formula, space group, system, functional, result
monoclinic VScO4 (010), P2/c, d_slab = 5.2 Å, DFT-HSE06, ionization energy 8.8 eV
monoclinic Nb2CuSe6, C2/m, "2D sheet, 2-layer slab", r2SCAN+D3(BJ), cleavage energy 0.4 J/m2
monoclinic AlCdCuS3, Cm, "neutral Al-on-Cu antisite, 36-site supercell", DFT-HSE06, calculated maximum gap around the Fermi energy 1.743 eV; calculated energy gap between occupied and unoccupied states 0.000 eV
tetragonal ZnAuMg2Ba, I4mm, "neutral Ba vacancy defect, 25-site supercell", vdW-DF-cx, electronic DOS in a window of about ±0.4 eV centered on the Fermi energy 0.628 states/eV per atom
W2RuNi, P4/mmm, "Cu substituting for Ru, 1 in 8", vdW-DF-C09, electronic DOS in a window of about ±0.4 eV centered on the Fermi energy 0.629 states/eV per atom
tetragonal SnAg12GeS2O16, I-4m2, -, N12, 589 nm reflectivity 19.95 %; real refractive index (589 nm) 2.525; Im(ñ) at 589 nm 0.438; real refractive index (193 nm) 1.833; Im(ñ) at 193 nm 0.727
monoclinic In3Ag7 (110), C2/m, d_slab = 8.1 Å, HISS, calculated E_gap 0.0 eV
GaB3N2P2, Cm, "Zn substituting for Ga (3-fold site), 1 in 4", BEEF-vdW, electronic DOS in a window of about ±0.4 eV centered on the Fermi energy 0.041 states/eV per atom